DFT results

Formula	Space group	Case	Theory	m*_DOS,h (HSE06) [m₀]
BeZnS₂	Cm	-	HSE06 with spin-orbit coupling where it matters, at 300 K	0.91
Al₃AsS₃	Pmn2₁	-	HSE06 with spin-orbit coupling where it matters, at 300 K	1.12
AlZn₂SbTe₂	Cc	carriers: holes	HSE06 with spin-orbit coupling where it matters, at 300 K	0.62
CdSiAs₂	Pna2₁	carriers: holes	HSE06 with spin-orbit coupling where it matters, at 300 K	0.43
Al₂Se₃	Imm2	-	HSE06 with spin-orbit coupling where it matters, at 300 K	1.56
BeMgTe₂	Pna2₁	carriers: holes	HSE06 with spin-orbit coupling where it matters, at 300 K	0.59
Al₄Ag₂AsPS₄	Pmc2₁	carriers: holes	HSE06 with spin-orbit coupling where it matters, at 300 K	1.17
PoO₂	Fm3̄m	-	HSE06 with spin-orbit coupling where it matters, at 300 K	2.63
BeZnMg₂Te₄	Pmn2₁	carriers: holes	HSE06 with spin-orbit coupling where it matters, at 300 K	0.58
AlBe₂AgTe₄	I4̄	-	HSE06 with spin-orbit coupling where it matters, at 300 K	0.44
Al₂ZnMgGeTe₃	Pmc2₁	-	HSE06 with spin-orbit coupling where it matters, at 300 K	0.73
BaIr2S4	P21/m	carriers: holes	HSE06 with spin-orbit coupling where it matters, at 300 K	4.36